{"compound": "Ca₃Tl₄Al₂", "space_group": "C2/m", "method": "r2SCAN+rVV10", "enthalpy of formation [eV/atom]": -0.32}
{"compound": "Ti2WCu4Al", "space_group": "P21/m", "system": "(010) surface, 6.7 Å film", "method": "hybrid DFT (HSE06)", "density of states within about 0.2 eV of the Fermi energy [states/eV per atom]": 0.427}
{"compound": "Zr₄CoNi", "space_group": "I422", "method": "DFT-PBEsol", "density of states within about 0.4 eV of the Fermi energy [states/eV per atom]": 1.178}
{"compound": "Cr₃GaN", "space_group": "R-3m", "method": "DFT (r2SCAN)", "lattice parameter a [Å]": 5.364, "lattice parameter c [Å]": 6.573}
{"compound": "FeCo₄Al₅", "space_group": "P4/mmm", "system": "neutral V_Al (site 2 of 3), 40-atom supercell, elemental reference states", "method": "DFT (r2SCAN)", "remark": "doubtful", "E_f [eV]": 2.66}
{"compound": "WMoSe3Te", "space_group": "P-3m1", "method": "rev-vdW-DF2", "G_VRH [GPa]": 35.09, "VRH Young's modulus [GPa]": 84.54, "second-order elastic constant C11 [GPa]": 169.8, "second-order elastic constant C12 [GPa]": 35.62}
{"compound": "fluorite protactinium dioxide", "system": "Gd_Pa, on 1 of 8 sublattice sites", "method": "DFT-PBEsol", "lattice parameter a [Å]": 5.393, "mean dopant-site bond length (CN = 8) [Å]": 2.404, "volume change per atom [%]": 0.054}
{"compound": "NbVB", "space_group": "I4/mmm", "method": "PET-OMat-S (machine-learned potential)", "enthalpy of formation [eV/atom]": -0.54}
{"compound": "Hf₄TiV₂N₇", "space_group": "R3m", "method": "SCAN+rVV10", "remark": "not the ground state; doubtful: it includes the strain energy of another functional's geometry", "enthalpy of formation [eV/atom]": -1.77}
{"compound": "hexagonal WSi2", "space_group": "P6222", "system": "Na substituting for W, 1 in 9", "method": "DFT-PBEsol", "energy of substitution [eV]": 3.22}
{"compound": "Na2MgZrSe4", "space_group": "P2/m", "system": "neutral Mg vacancy, 32-atom cell, from the pure elements", "method": "DFT-PBEsol", "E_f [eV]": 4.49}
{"compound": "MgMn₂F₆", "space_group": "R-3", "method": "DFT (r2SCAN)", "me* [m_0]": 0.58}
{"compound": "Ti₃Pt₃Ge₂Si", "space_group": "Imm2", "method": "DFT-PBEsol", "polycrystalline transverse sound velocity [km s⁻¹]": 2.627, "elastic Debye temperature θD [K]": 340.6}
{"compound": "BaLaFeO₄", "space_group": "I4mm", "method": "hybrid DFT (HSE06)", "remark": "doubtful", "calculated Eg [eV]": 0.99}
{"compound": "LaRh₆Ge₃As", "space_group": "P-6m2", "system": "Zn_Ge, on 1 of 9 sublattice sites", "method": "DFT-PBEsol", "remark": "doubtful", "energy of substitution [eV]": 1.14}
{"compound": "Sr2RhZn", "space_group": "R3m", "system": "neutral Sr vacancy (site 2 of 2), 28-atom cell, from the pure elements", "method": "PET-OMat-S (machine-learned potential)", "E_f [eV]": 1.81}